Computed values

We ran r2SCAN on r2SCAN+rVV10 geometries on a Si atom (bonded to 2 Cl, and to O of the surface) of intact adsorbed SiCl2 on OH-terminated α-cristobalite SiO2(101) bearing 4.9 single Si–OH groups per square nanometer (θ = 0.61 nm⁻²) (remark: at best metastable, as a reacted form is lower) and found that its ground-state partial charge on Si from Bader analysis is 1.54 e, its Bader charge of Si with the core hole (hole charge included) is 1.50 e and its Bader electrons gained by the adsorbate upon core-hole creation (overestimates the charge transfer) is 0.24.
When a surface Si atom (bonded to 3 Si, and to W of the adsorbate; 0.1 Å below the adsorbate-free surface's top heavy atom) beside reacted W(CO)6 (split into C5O5W (on Si) and CO (on Si)) on clean Si(100)-p(2×2) with buckled dimers (θ = 0.85 nm⁻²) is calculated with r2SCAN on r2SCAN+rVV10 geometries (remark: other products may be lower), the ground-state partial charge on Si from Bader analysis is 0.22 e and the Bader charge of Si with the core hole (hole charge included) is -1.09 e.